First-principles data

InGaO2 in P3m1, sheet, 3 layers
functional: PBE+D3(BJ)
density of states within about 0.2 eV of the Fermi level: 0.125 states/eV per atom

Pt2GeSi in Pmma, (100) surface, 7.4 Å film
functional: DFT-PBEsol
density of states within about 0.2 eV of the Fermi level: 0.273 states/eV per atom

rhombohedral Mg2Sn2As3(11-20) in R3m, 4.1 Å thick
functional: DFT-PBE
remark: doubtful
density of states within about 0.2 eV of the Fermi level: 0.189 states/eV per atom

hexagonal NiTe(11-20), 4.0 Å thick
functional: DFT (LDA)
density of states within about 0.2 eV of the Fermi level: 1.207 states/eV per atom

monoclinic NbWSe4 in Cm, sheet, 1 monolayer
functional: rev-vdW-DF2
density of states within about 0.2 eV of the Fermi level: 0.590 states/eV per atom

orthorhombic NiSi in Pmmn
functional: DFT (LDA)
density of states within about 0.2 eV of the Fermi level: 0.263 states/eV per atom
mean Fermi velocity: 5.959 10⁵ m/s

trigonal GaCCl in P-3m1, sheet, 1 monolayer
functional: rev-vdW-DF2
density of states within about 0.2 eV of the Fermi level: 0.123 states/eV per atom

Ca2PdCd, (010) film, ≈8-Å-thick layer with the outermost Ca substituted by Ba, indices in the ordered crystal's lattice basis
functional: DFT-PBEsol
remark: doubtful
density of states within about 0.2 eV of the Fermi level: 0.713 states/eV per atom

InSn in C2/m
functional: DFT-PBEsol
density of states within about 0.2 eV of the Fermi level: 0.458 states/eV per atom
mean Fermi velocity: 13.19 10⁵ m/s

Ru in Fm-3m, (001) surface, 15.2 Å film
functional: DFT (LDA)
density of states within about 0.2 eV of the Fermi level: 1.364 states/eV per atom

orthorhombic Au2SnTe3 in Imm2
functional: DFT-PBE
density of states within about 0.2 eV of the Fermi level: 0.248 states/eV per atom

hexagonal TaGeC2 in P6_3mc
functional: DFT (LDA)
density of states within about 0.2 eV of the Fermi level: 0.315 states/eV per atom

Sc3In, (111) film, thickness ≈ 8 Å, Cd substituted for the outermost In
functional: DFT-PBEsol
density of states within about 0.2 eV of the Fermi level: 1.655 states/eV per atom

hexagonal In3Sr(0001) in P6_3/mmc, 7.5 Å thick
functional: DFT-PBE
remark: doubtful
density of states within about 0.2 eV of the Fermi level: 0.526 states/eV per atom

trigonal EuMg2Bi2(0001) in P-3m1, 15.3 Å thick
functional: DFT-PBEsol
density of states within about 0.2 eV of the Fermi level: 1.006 states/eV per atom
spin polarisation near the Fermi level: 98.77 %
largest spin moment on one atom: 6.634 μB

orthorhombic PdNiSi2(100) in Pmn2_1, 6.8 Å thick
functional: DFT-PBEsol
density of states within about 0.2 eV of the Fermi level: 0.424 states/eV per atom

HfSnO4, (010) film, about 10 Å thick ({110} on the underlying tetragonal axes), with Se for the outermost O
functional: DFT-PBE
density of states within about 0.2 eV of the Fermi level: 0.077 states/eV per atom

trigonal Zr2TiN3(10-10) in P-3m1, 8.2 Å thick
functional: DFT-PBE
density of states within about 0.2 eV of the Fermi level: 0.542 states/eV per atom

HfN in P63/mmc
functional: WC
density of states within about 0.2 eV of the Fermi level: 0.254 states/eV per atom

orthorhombic ordered PdSi0.5Ge0.5(010) in Pmc2_1, 12.3 Å thick
functional: DFT-r2SCAN
density of states within about 0.2 eV of the Fermi level: 0.404 states/eV per atom

CsCl-type FeAl(110), 6.2 Å thick
functional: DFT (LDA)
density of states within about 0.2 eV of the Fermi level: 1.298 states/eV per atom
spin polarisation near the Fermi level: -61.51 %
largest spin moment on one atom: 1.481 μB

tetragonal FeCoB2(100) in I-4m2, 4.4 Å thick
functional: DFT-PBEsol
density of states within about 0.2 eV of the Fermi level: 0.697 states/eV per atom
spin polarisation near the Fermi level: -37.50 %
largest spin moment on one atom: 1.928 μB

Cu, (0001) film, thickness ≈ 13 Å, Rh substituted for the outermost Cu
functional: DFT (LDA)
density of states within about 0.2 eV of the Fermi level: 0.962 states/eV per atom

orthorhombic NiCu2(100) in Immm, 6.2 Å thick
functional: DFT-r2SCAN
density of states within about 0.2 eV of the Fermi level: 0.665 states/eV per atom

hexagonal NbSe2 in P6_3/mmc, sheet, 2 ML
functional: r2SCAN+D3(BJ)-ATM
density of states within about 0.2 eV of the Fermi level: 0.885 states/eV per atom

MnP-type VAs in Pnma, (001) surface, 12.5 Å film
functional: DFT-PBE
density of states within about 0.2 eV of the Fermi level: 0.850 states/eV per atom

W, (111) film, about 7 Å thick, with Ta for the outermost W
functional: r2SCAN+rVV10
remark: doubtful
density of states within about 0.2 eV of the Fermi level: 0.473 states/eV per atom

tetragonal KFe2As2 in I4/mmm
functional: DFT-PBE
density of states within about 0.2 eV of the Fermi level: 0.828 states/eV per atom
spin polarisation near the Fermi level: -64.73 %
largest spin moment on one atom: 0.961 μB

NbSnS2Se2 in Pm, sheet, 1 layer
functional: rev-vdW-DF2
density of states within about 0.2 eV of the Fermi level: 0.387 states/eV per atom

Ta2C, (10-10) film, with a thickness of about 8 Å
functional: WC
density of states within about 0.2 eV of the Fermi level: 0.860 states/eV per atom

orthorhombic VWN2(100) in Imm2, 5.7 Å thick
functional: DFT-r2SCAN
density of states within about 0.2 eV of the Fermi level: 0.644 states/eV per atom

L21 Ru2FeSi(110), 8.3 Å thick
functional: DFT-PBEsol
density of states within about 0.2 eV of the Fermi level: 0.878 states/eV per atom
spin polarisation near the Fermi level: 10.85 %
largest spin moment on one atom: 2.955 μB